monoclinic MgPdZn11 (C2/m) by r2SCAN → reflectivity at 450 nm 75 %, reflectivity at 550 nm 75 %, reflectivity at 633 nm 76 %, reflectivity at 650 nm 77 %
monoclinic ThTeO5 (C2/c) by HSE06 → theoretical electronic band gap 3.9 eV